We ran vdW-DF2 on La<sub>2</sub>GaZn<sub>2</sub>Ge (P-6m2, no. 187) (remark: doubtful: it includes the strain energy of another functional's geometry) and found that its formation energy is -0.52 eV per atom.
When Sc<sub>4</sub>S<sub>4</sub>TeSe (C2/m, no. 12) is calculated with DFT (PBEsol), the formation energy is -1.79 eV per atom.
We ran PET-OMat-S (machine-learned potential) on LaCuBi<sub>2</sub> (P4/nmm, no. 129) and found that its formation energy is -0.52 eV per atom.
When NbRhGe (F-43m, no. 216) is calculated with DFT-LDA, the formation energy is -0.60 eV per atom.
When GdTeCl (P4/nmm, no. 129) is calculated with rMS-RPBEl, the formation energy is -1.71 eV per atom.
We ran DFT-LDA on Cu<sub>2</sub>HfP<sub>2</sub> (P-3m1, no. 164) and found that its formation energy is -0.68 eV per atom.
We ran r2SCAN meta-GGA on Ba<sub>2</sub>GeO<sub>4</sub> (Fddd, no. 70) and found that its formation energy is -2.66 eV per atom.
We ran LAK on LiAsSe<sub>2</sub> (R3m, no. 160) and found that its formation energy is -0.43 eV per atom.
We ran DFT-LDA on orthorhombic InVO<sub>4</sub> and found that its formation energy is -2.34 eV per atom.
When ScTa5 (P-62m) is calculated with WC (remark: doubtful: it includes the strain energy of another functional's geometry), the formation energy is 0.30 eV per atom.
When Ti<sub>3</sub>Co (P6<sub>3</sub>/mmc, no. 194) is calculated with HSE06 hybrid DFT, the formation energy is 0.22 eV per atom.
When TiCoSb (P4/nmm) is calculated with SevenNet-l3i5 (machine-learned potential), the formation energy is -0.48 eV per atom.
When InGa2Al2P5 (Imm2) is calculated with PET-OMAD-S (machine-learned potential), the formation energy is -0.42 eV per atom.
When Sc<sub>2</sub>AsS (P6<sub>3</sub>/mmc, no. 194) is calculated with rev-vdW-DF2 (remark: doubtful: it includes the strain energy of another functional's geometry), the formation energy is -1.74 eV per atom.
We ran RPA@r2SCAN on TiNi2Si2 (I4/mmm) and found that its formation energy is -0.54 eV per atom.
We ran HSE06 hybrid DFT on Tl2ZnF4 (I4/mmm) and found that its formation energy is -2.10 eV per atom.
We ran AM05 on Ba6S5Te (C2/m) and found that its formation energy is -1.99 eV per atom.
We ran DFT (PBEsol) on Hg<sub>3</sub>S<sub>2</sub>Se (Imm2, no. 44) and found that its formation energy is -0.20 eV per atom.
When In<sub>2</sub>Ga<sub>3</sub>AsSb<sub>4</sub> (Imm2, no. 44) is calculated with DFT (PBEsol), the formation energy is -0.11 eV per atom.
When Ti<sub>2</sub>SiMoC<sub>4</sub> (P3m1, no. 156) is calculated with DFT-LDA (remark: doubtful: it includes the strain energy of another functional's geometry), the formation energy is 0.07 eV per atom.
When Ca3Zn (P-6m2) is calculated with HSE06 hybrid DFT, the formation energy is 0.00 eV per atom.
When MgLaCoAl<sub>2</sub> (P4/mmm, no. 123) is calculated with HSE06 hybrid DFT (remark: doubtful: it includes the strain energy of another functional's geometry), the formation energy is -0.31 eV per atom.
We ran DFT-LDA on Ga4P2AsSb (P-4m2) and found that its formation energy is -0.26 eV per atom.
We ran MS2 on Cu<sub>2</sub>GaSi (P4/mmm, no. 123) (remark: doubtful: it includes the strain energy of another functional's geometry) and found that its formation energy is 0.13 eV per atom.
We ran PET-OMAD-S (machine-learned potential) on Y<sub>2</sub>C electride (R-3m, no. 166) and found that its formation energy is -0.33 eV per atom.
When Cr<sub>5</sub>Pt (Cmmm, no. 65) is calculated with r2SCAN meta-GGA (remark: doubtful), the formation energy is -0.08 eV per atom.
We ran MACE-MPA-0 (machine-learned potential) on Cs<sub>2</sub>KMoBr<sub>6</sub> (Fm-3m, no. 225) and found that its formation energy is -1.46 eV per atom.
We ran HSE06 hybrid DFT on 1T-CrTe<sub>2</sub> (remark: doubtful: it includes the strain energy of another functional's geometry) and found that its formation energy is -0.36 eV per atom.
We ran r2SCAN meta-GGA on BaGeAs (P-6m2, no. 187) and found that its formation energy is -0.74 eV per atom.
We ran PET-OMat-S+D3(BJ) (machine-learned potential) on In<sub>2</sub>GaAlAs<sub>4</sub> (P-4m2, no. 115) and found that its formation energy is -0.24 eV per atom.
When NbCo2Ni (P4/mmm) is calculated with r2SCAN meta-GGA, the formation energy is -0.12 eV per atom.
We ran RPA@r2SCAN on InS (R-3m, no. 166) and found that its formation energy is -0.73 eV per atom. In the lab, InS (Pnnm) shows a formation enthalpy of -138.1 kJ/mol (298.15 K).